First-principles data

At the DFT (PBEsol) level, HfCuGa2 (space group Cmcm) (at 8 GPa) shows a mean atomic volume of 14.6 Å^3/atom. At the PBEsol+D3(BJ) level, AgZn₅ (space group P4/mmm) (remark: doubtful: it includes the strain energy of another functional's geometry) shows a formation energy of 0.02 eV per atom.